Calculated properties

- Ag2 Al1 Ga4 (space group No. 166): DFT (r2SCAN) width of hyperbolic range 0.00 eV, mean interband ε2 from 800 to 2500 nm 75